Computed values

PtB, (11-20) film, about 9 Å thick, with Ni for the outermost Pt by HSE => work function φ 4.83 eV
orthorhombic MgNZr3 (space group Pmmm), Va_N^0, 30-atom supercell by r²SCAN => average nearest-neighbor outward relaxation at the defect site 0.000 Å, maximum host-atom displacement Δr_max 0.087 Å
La2CoSiGe (space group Cm) by r²SCAN => mass density 6.387 g/cm^3, mean distance to the closest neighbouring atom 2.629 Å, lattice parameter a 11.16 Å, length of lattice vector b 4.182 Å, unit cell dimension c 10.98 Å, β (conventional cell) 117.4 degrees
rhombohedral AsBiSe3 (space group R3m), atomically thin sheet, number of layers: 3 by r²SCAN => valence band maximum below the vacuum level 5.66 eV
tetragonal HfO6ScTa(100) surface (space group P42nm), d_slab = 4.8 Å by MACE-MPA-0 (machine-learned potential) => surface energy per unit area 1.01 J/m²
monoclinic NNbO3Zr(100) surface (space group P21), d_slab = 10.0 Å by GGA-PBEsol => surface energy per unit area 1.26 J/m²
monoclinic MoSSe3W (space group P2/m), Cl_Se (site 3 of 3), 1/12 substitution by r2SCAN+D3(BJ) => computed largest Eg near the Fermi energy 0.553 eV, computed E_gap (HOMO-LUMO) 0.000 eV
trigonal BeCdTe3Zn(11-20) surface (space group P3m1), d_slab = 8.5 Å by HSE => valence band maximum below the vacuum level 5.80 eV
monoclinic Cd5S4SeTeZn (space group Pm) by vdW-DF => computed Eg 0.31 eV
O3PdSe, P_O (3-fold site) in a sheet, 1/18 substitution by HSE03 (remark: doubtful) => valence band maximum below the vacuum level 5.80 eV
MgAl2O4 (space group Cmcm), Hg substituting for Al, 1 in 12 by GGA-PBEsol => total spin magnetic moment of the cell 1 μ_B, largest single-site spin moment (m_max) 0.216 μ_B
CdSnGe2O6 (space group C2/c), (010) surface, 10.0 Å film by BLYP => electron affinity (EA) 3.83 eV
orthorhombic InTi2 (space group Cmcm) by r2SCAN+SOC => density of states within about 0.2 eV of the Fermi energy 0.860 states/eV per atom
rhombohedral Cl6Na2Pd (space group R-3), atomically thin sheet, number of layers: 4 by GGA-PBEsol => electron affinity (EA) 5.98 eV
tetragonal Se3Y4Zn (space group I4/mmm), Va_Se^0 (site 1 of 2), 32-atom supercell, referenced to the pure elements by SCAN+rVV10 (remark: doubtful: it includes the strain energy of another functional's geometry) => E_f 4.73 eV
tetragonal AlCu3Y2Zn4 (space group P-4m2), Al_Y^0, 40-atom supercell, referenced to the pure elements by PET-OMat-S (machine-learned potential) => E_f 2.03 eV
tetragonal Fr2H4Pt (space group I4/mmm), Va_Pt^0, 28-atom supercell, referenced to the pure elements by HSE (remark: doubtful: it includes the strain energy of another functional's geometry) => E_f 5.42 eV
orthorhombic Ba3CaTe4 (space group Cmmm), Ca_i^0, 32-atom supercell, referenced to the pure elements by BEEF-vdW (remark: doubtful: it includes the strain energy of another functional's geometry) => E_f 2.27 eV
monoclinic AsBi2In2Sr2 (space group C2/m), Va_In^0, 28-atom supercell by r2SCAN+SOC => density of states within about 0.4 eV of the Fermi energy 0.326 states/eV per atom
LaHf2Pd9 (space group P4/mmm), Au substituting for Pd (site 1 of 4), 1 in 18 by GGA-PBEsol => substitution energy E_sub 0.68 eV
orthorhombic IrOTi3(110) surface (space group Cmcm), d_slab = 8.6 Å by HSE => computed Eg 0.00 eV
cubic SnZr3 (space group Pm-3m) by vdW-DF3-opt2 => density of states within about 0.4 eV of the Fermi energy 1.255 states/eV per atom
tetragonal Ba2S (space group P4/nmm), Va_Ba^0 (13-fold site), 24-atom supercell by GGA-PBEsol => density of states within about 0.4 eV of the Fermi energy 0.868 states/eV per atom
Ta4MoS3Se7 (space group Cm) by BEEF-vdW => density of states within about 0.4 eV of the Fermi energy 0.550 states/eV per atom